Calculations on CaScZn4 (Pmmm, no. 47) (+2% biaxial strain in the (001) plane, other dimensions held) with DFT (r2SCAN) yield an average nearest-neighbor distance of 2.696 Å, a minimum distance from Ca to its nearest neighbors of 3.124 Å and a first-shell Ca bond distance (max.) of 3.405 Å.

Calculations on TaNbMo2C2 (P3m1, no. 156) with DFT (r2SCAN) yield an a-axis lattice constant of 3.099 Å, a lattice constant c of 9.514 Å, a theoretical density of 10.28 g/cc and an average nearest-neighbor distance of 2.141 Å.

Calculations on Ca2SbI (R-3m, no. 166) with DFT (LDA) yield a harmonic average of the effective mass of holes over crystal directions of 0.431 m0.

Calculations on BAlAs2 (Pmm2, no. 25) with DFT (r2SCAN) (remark: without LO-TO splitting) yield a highest phonon wavenumber at q = 0 (without LO–TO splitting) of 620 1/cm.

With PET-OMat-S (machine-learned potential), we obtain for RbAuC2 (P4/mmm, no. 123) an E_form of 0.10 eV per atom.

Calculations on Al4N2PAs (P3m1, no. 156) with DFT (r2SCAN) yield a density of states N(E) averaged over approximately E_F ± 0.2 eV of 0.046 states/eV per atom.

Calculations on ordered Mg0.5Zn0.5O (P4/mmm, no. 123) (-0.5% uniaxial strain along [110]) with DFT (LDA) yield an average volume per atom of 9.2 Å3/atom.

With hybrid DFT (HSE06), we obtain for Nb4TaMo (P-3m1) an average volume per atom of 17.4 Å3/atom.